DFT results

formula  space group  method  calculated band gap [eV]
Nb$_2$Ta$_4$C$_3$  #156  HSE  0.00